Computed values

We ran r²SCAN on HoTaO4 (holmium orthotantalate) (space group P2/c) and found that its energy of formation is -3.6 eV per atom.
When NaLi2BiBr6 (space group R3) is calculated with r²SCAN+rVV10, the energy of formation is -1.4 eV per atom.
When Hf3Al (space group P63/mmc) is calculated with r²SCAN, the energy of formation is -0.2 eV per atom.
When Co21In2B6 (space group Fm-3m) is calculated with r²SCAN, the energy of formation is -0.1 eV per atom.
We ran r²SCAN+rVV10 on Cs2N2Te (space group R-3m) and found that its energy of formation is -0.8 eV per atom.
When Mn3AlC2 (space group P63/mmc) is calculated with r²SCAN, the energy of formation is -0.1 eV per atom.
When InMo6Te6 (space group C2/m) is calculated with r²SCAN+rVV10, the energy of formation is -0.3 eV per atom.
We ran r²SCAN on FeIr2Pt (space group C2/m) and found that its energy of formation is -0.1 eV per atom.
When CrS2 (chromium disulfide) (space group P-3m1) is calculated with r²SCAN+rVV10, the energy of formation is -0.8 eV per atom.
We ran r²SCAN on Nd3BeCrS7 (space group P63) and found that its energy of formation is -1.9 eV per atom.
We ran r²SCAN on Y2RhAl3 (space group P63/mmc) and found that its energy of formation is -0.8 eV per atom.
We ran r²SCAN on ScRhIrZn (space group F-43m) and found that its energy of formation is -0.7 eV per atom.
When Ta14NbSn (space group Cmmm) is calculated with r²SCAN, the energy of formation is 0.0 eV per atom.
When Cs3KCd2F9 (space group P-3m1) is calculated with r²SCAN, the energy of formation is -2.6 eV per atom.
When CsFe(SeO4)2 (space group P-3m1) is calculated with r²SCAN+U, the energy of formation is -1.2 eV per atom.
When MoPt (space group Amm2) is calculated with r²SCAN, the energy of formation is -0.3 eV per atom.